DFT results

Within r2SCAN+U, monoclinic Sr6NiRu2O12 [C2/m] is found to have a u_rms(Sr) along a at 298 K of 0.086 Å, an rms displacement of Sr along the b axis at 298 K of 0.087 Å, a Sr c-axis RMS displacement at 298 K of 0.071 Å, a u_rms(Ni) along a at 298 K of 0.059 Å, an rms displacement of Ni along the b axis at 298 K of 0.060 Å and a Ni c-axis RMS displacement at 298 K of 0.067 Å. Within DFT-r2SCAN, Na2BSO4F3 [P-1] is found to have a u_rms(S) along a at 298 K of 0.101 Å, an rms displacement of S along the b axis at 298 K of 0.102 Å, a S c-axis RMS displacement at 298 K of 0.100 Å, a u_rms(O) along a at 298 K of 0.126 Å, an rms displacement of O along the b axis at 298 K of 0.132 Å and an O c-axis RMS displacement at 298 K of 0.127 Å. Within r2SCAN+rVV10, monoclinic Sr3Si2P4 [C2/c] is found to have a u_rms(Sr) along a at 298 K of 0.097 Å, an rms displacement of Sr along the b axis at 298 K of 0.095 Å, a Sr c-axis RMS displacement at 298 K of 0.102 Å, a u_rms(Si) along a at 298 K of 0.081 Å, an rms displacement of Si along the b axis at 298 K of 0.084 Å and a Si c-axis RMS displacement at 298 K of 0.087 Å. Within r2SCAN+U, monoclinic NaMnSi2O6 [C2/c] is found to have a u_rms(Si) along a at 298 K of 0.059 Å, an rms displacement of Si along the b axis at 298 K of 0.064 Å, a Si c-axis RMS displacement at 298 K of 0.060 Å, a u_rms(O) along a at 298 K of 0.077 Å, an rms displacement of O along the b axis at 298 K of 0.082 Å and an O c-axis RMS displacement at 298 K of 0.081 Å. tetragonal Zn2SnGeP4 [I-4] was studied in DFT-r2SCAN, where its P c-axis RMS displacement at 298 K equals 0.083 Å and its root-mean-square displacement of phosphorus perpendicular to the c axis at 298 K equals 0.083 Å. orthorhombic Mn3Ge [Pmmn] was studied in DFT-r2SCAN, where its u_rms(Mn) along a at 298 K equals 0.079 Å, its rms displacement of Mn along the b axis at 298 K equals 0.084 Å, its Mn c-axis RMS displacement at 298 K equals 0.083 Å, its u_rms(Ge) along a at 298 K equals 0.076 Å, its rms displacement of Ge along the b axis at 298 K equals 0.076 Å and its Ge c-axis RMS displacement at 298 K equals 0.076 Å. Within DFT-r2SCAN, monoclinic Pu(SeO3)2 [P2_1/c] is found to have a u_rms(Pu) along a at 298 K of 0.073 Å, an rms displacement of Pu along the b axis at 298 K of 0.075 Å, a Pu c-axis RMS displacement at 298 K of 0.094 Å, a u_rms(Se) along a at 298 K of 0.092 Å, an rms displacement of Se along the b axis at 298 K of 0.081 Å and a Se c-axis RMS displacement at 298 K of 0.101 Å. monoclinic Sr2Ag(PO4)2 [C2/m] was studied in DFT-r2SCAN, where its u_rms(Ag) along a at 298 K equals 0.086 Å, its rms displacement of Ag along the b axis at 298 K equals 0.081 Å, its Ag c-axis RMS displacement at 298 K equals 0.115 Å, its u_rms(Sr) along a at 298 K equals 0.091 Å, its rms displacement of Sr along the b axis at 298 K equals 0.110 Å and its Sr c-axis RMS displacement at 298 K equals 0.092 Å. monoclinic CaLa2Se4 [P2/m] was studied in r2SCAN+rVV10, where its u_rms(Se) along a at 298 K equals 0.101 Å, its rms displacement of Se along the b axis at 298 K equals 0.100 Å and its Se c-axis RMS displacement at 298 K equals 0.103 Å. Within DFT-r2SCAN, hexagonal Pr2O3 is found to have a Pr c-axis RMS displacement at 298 K of 0.072 Å, a root-mean-square displacement of praseodymium perpendicular to the c axis at 298 K of 0.074 Å, an O c-axis RMS displacement at 298 K of 0.093 Å and a root-mean-square displacement of oxygen perpendicular to the c axis at 298 K of 0.091 Å. Within DFT-r2SCAN, orthorhombic Ce2MnN3 [Immm] is found to have a u_rms(Ce) along a at 298 K of 0.058 Å, an rms displacement of Ce along the b axis at 298 K of 0.061 Å, a Ce c-axis RMS displacement at 298 K of 0.055 Å, a u_rms(Mn) along a at 298 K of 0.068 Å, an rms displacement of Mn along the b axis at 298 K of 0.049 Å and a Mn c-axis RMS displacement at 298 K of 0.057 Å. triclinic AlTiO3 [P1] was studied in r2SCAN+U, where its u_rms(O) along a at 298 K equals 0.063 Å, its rms displacement of O along the b axis at 298 K equals 0.064 Å and its O c-axis RMS displacement at 298 K equals 0.066 Å. Within DFT-r2SCAN, orthorhombic Sr2GdO4 [Pbam] is found to have a u_rms(O) along a at 298 K of 0.086 Å, an rms displacement of O along the b axis at 298 K of 0.099 Å and an O c-axis RMS displacement at 298 K of 0.088 Å. Within DFT-r2SCAN, Cu2CoSiS4 [I-42m] is found to have a Cu c-axis RMS displacement at 298 K of 0.111 Å, a root-mean-square displacement of copper perpendicular to the c axis at 298 K of 0.114 Å, a Co c-axis RMS displacement at 298 K of 0.097 Å, a root-mean-square displacement of cobalt perpendicular to the c axis at 298 K of 0.093 Å, a Si c-axis RMS displacement at 298 K of 0.081 Å and a root-mean-square displacement of silicon perpendicular to the c axis at 298 K of 0.081 Å. monoclinic Cs4Cu3F10 [C2] was studied in DFT-r2SCAN, where its u_rms(Cs) along a at 298 K equals 0.133 Å, its rms displacement of Cs along the b axis at 298 K equals 0.137 Å, its Cs c-axis RMS displacement at 298 K equals 0.145 Å, its u_rms(Cu) along a at 298 K equals 0.112 Å, its rms displacement of Cu along the b axis at 298 K equals 0.114 Å and its Cu c-axis RMS displacement at 298 K equals 0.119 Å. Within r2SCAN+U, FeRhF6 [R-3] is found to have a Fe c-axis RMS displacement at 298 K of 0.069 Å, a root-mean-square displacement of iron perpendicular to the c axis at 298 K of 0.072 Å, a Rh c-axis RMS displacement at 298 K of 0.063 Å, a root-mean-square displacement of rhodium perpendicular to the c axis at 298 K of 0.065 Å, a F c-axis RMS displacement at 298 K of 0.103 Å and a root-mean-square displacement of fluorine perpendicular to the c axis at 298 K of 0.096 Å. trigonal NiSnTeO6 [P-31c] was studied in r2SCAN+U, where its Ni c-axis RMS displacement at 298 K equals 0.072 Å, its root-mean-square displacement of nickel perpendicular to the c axis at 298 K equals 0.056 Å, its Sn c-axis RMS displacement at 298 K equals 0.052 Å, its root-mean-square displacement of tin perpendicular to the c axis at 298 K equals 0.053 Å, its Te c-axis RMS displacement at 298 K equals 0.051 Å and its root-mean-square displacement of tellurium perpendicular to the c axis at 298 K equals 0.047 Å. Within r2SCAN+U, monoclinic La2MgVO6 [P2_1/c] is found to have a u_rms(La) along a at 298 K of 0.073 Å, an rms displacement of La along the b axis at 298 K of 0.077 Å, a La c-axis RMS displacement at 298 K of 0.070 Å, a u_rms(Mg) along a at 298 K of 0.065 Å, an rms displacement of Mg along the b axis at 298 K of 0.066 Å and a Mg c-axis RMS displacement at 298 K of 0.064 Å. Within DFT-r2SCAN, SrAl2(P2O7)2 [P-1] is found to have a u_rms(P) along a at 298 K of 0.061 Å, an rms displacement of P along the b axis at 298 K of 0.061 Å, a P c-axis RMS displacement at 298 K of 0.064 Å, a u_rms(O) along a at 298 K of 0.084 Å, an rms displacement of O along the b axis at 298 K of 0.084 Å and an O c-axis RMS displacement at 298 K of 0.083 Å. LaZnPO [R-3m] was studied in DFT-r2SCAN, where its La c-axis RMS displacement at 298 K equals 0.072 Å, its root-mean-square displacement of lanthanum perpendicular to the c axis at 298 K equals 0.069 Å, its Zn c-axis RMS displacement at 298 K equals 0.097 Å, its root-mean-square displacement of zinc perpendicular to the c axis at 298 K equals 0.093 Å, its P c-axis RMS displacement at 298 K equals 0.079 Å and its root-mean-square displacement of phosphorus perpendicular to the c axis at 298 K equals 0.078 Å. Within r2SCAN+rVV10, orthorhombic BaSeS3 [Pnma] is found to have a u_rms(Ba) along a at 298 K of 0.127 Å, an rms displacement of Ba along the b axis at 298 K of 0.119 Å, a Ba c-axis RMS displacement at 298 K of 0.114 Å, a u_rms(Se) along a at 298 K of 0.105 Å, an rms displacement of Se along the b axis at 298 K of 0.100 Å and a Se c-axis RMS displacement at 298 K of 0.109 Å. Within DFT-r2SCAN, orthorhombic Al5O6(BO3) [Cmc2_1] is found to have a u_rms(O) along a at 298 K of 0.067 Å, an rms displacement of O along the b axis at 298 K of 0.078 Å and an O c-axis RMS displacement at 298 K of 0.076 Å. tetragonal BaLaCuO2(BO3) [P4bm] was studied in DFT-r2SCAN, where its B c-axis RMS displacement at 298 K equals 0.077 Å, its root-mean-square displacement of boron perpendicular to the c axis at 298 K equals 0.076 Å, its O c-axis RMS displacement at 298 K equals 0.107 Å and its root-mean-square displacement of oxygen perpendicular to the c axis at 298 K equals 0.093 Å. monoclinic Cs3Ba2USe6 [C2/m] was studied in r2SCAN+rVV10, where its u_rms(U) along a at 298 K equals 0.091 Å, its rms displacement of U along the b axis at 298 K equals 0.090 Å, its U c-axis RMS displacement at 298 K equals 0.099 Å, its u_rms(Se) along a at 298 K equals 0.117 Å, its rms displacement of Se along the b axis at 298 K equals 0.117 Å and its Se c-axis RMS displacement at 298 K equals 0.119 Å. rhombohedral YbCuAl2 [R-3m] was studied in DFT-r2SCAN, where its Yb c-axis RMS displacement at 298 K equals 0.082 Å, its root-mean-square displacement of ytterbium perpendicular to the c axis at 298 K equals 0.084 Å, its Cu c-axis RMS displacement at 298 K equals 0.080 Å, its root-mean-square displacement of copper perpendicular to the c axis at 298 K equals 0.113 Å, its Al c-axis RMS displacement at 298 K equals 0.091 Å and its root-mean-square displacement of aluminum perpendicular to the c axis at 298 K equals 0.080 Å. Within r2SCAN+U, monoclinic MnP2O7 [P2_1] is found to have a u_rms(Mn) along a at 298 K of 0.060 Å, an rms displacement of Mn along the b axis at 298 K of 0.061 Å, a Mn c-axis RMS displacement at 298 K of 0.064 Å, a u_rms(P) along a at 298 K of 0.064 Å, an rms displacement of P along the b axis at 298 K of 0.067 Å and a P c-axis RMS displacement at 298 K of 0.071 Å. Within DFT-r2SCAN, BaIn2O4 [Pnma] is found to have a u_rms(O) along a at 298 K of 0.080 Å, an rms displacement of O along the b axis at 298 K of 0.076 Å and an O c-axis RMS displacement at 298 K of 0.081 Å. Within DFT-r2SCAN, tetragonal Na5Tb4Si4O16F [I-4] is found to have an O c-axis RMS displacement at 298 K of 0.092 Å, a root-mean-square displacement of oxygen perpendicular to the c axis at 298 K of 0.089 Å, a F c-axis RMS displacement at 298 K of 0.120 Å and a root-mean-square displacement of fluorine perpendicular to the c axis at 298 K of 0.092 Å. orthorhombic Ba2GdInSe5 [Cmc2_1] was studied in r2SCAN+rVV10, where its u_rms(Ba) along a at 298 K equals 0.096 Å, its rms displacement of Ba along the b axis at 298 K equals 0.114 Å, its Ba c-axis RMS displacement at 298 K equals 0.113 Å, its u_rms(Gd) along a at 298 K equals 0.090 Å, its rms displacement of Gd along the b axis at 298 K equals 0.103 Å and its Gd c-axis RMS displacement at 298 K equals 0.102 Å. monoclinic C4H10N2O10Zn [C2/c] was studied in r2SCAN+rVV10, where its u_rms(N) along a at 298 K equals 0.140 Å, its rms displacement of N along the b axis at 298 K equals 0.149 Å, its N c-axis RMS displacement at 298 K equals 0.163 Å, its u_rms(H) along a at 298 K equals 0.189 Å, its rms displacement of H along the b axis at 298 K equals 0.206 Å and its H c-axis RMS displacement at 298 K equals 0.187 Å. Within DFT-r2SCAN, rhombohedral Rb2Pt(IO3)6 [R-3] is found to have a Rb c-axis RMS displacement at 298 K of 0.134 Å, a root-mean-square displacement of rubidium perpendicular to the c axis at 298 K of 0.126 Å, a Pt c-axis RMS displacement at 298 K of 0.090 Å, a root-mean-square displacement of platinum perpendicular to the c axis at 298 K of 0.078 Å, an I c-axis RMS displacement at 298 K of 0.099 Å and a root-mean-square displacement of iodine perpendicular to the c axis at 298 K of 0.092 Å. orthorhombic SrBiO2Cl [Cmcm] was studied in DFT-r2SCAN, where its u_rms(O) along a at 298 K equals 0.094 Å, its rms displacement of O along the b axis at 298 K equals 0.123 Å, its O c-axis RMS displacement at 298 K equals 0.089 Å, its u_rms(Cl) along a at 298 K equals 0.157 Å, its rms displacement of Cl along the b axis at 298 K equals 0.143 Å and its Cl c-axis RMS displacement at 298 K equals 0.138 Å.